Simulation summary

ZrCuGeAs (P4/nmm) by r2SCAN meta-GGA => ΔHf -0.7 eV/atom
CuGa3As2Te2 (No. 5) by r2SCAN+rVV10 => ΔHf -0.3 eV/atom